intermetallic Ta2Nb2Ru5Co in Cm, monoclinic, Cm order with 60% unlike pairs by r²SCAN → volume 15.0 Å³ per atom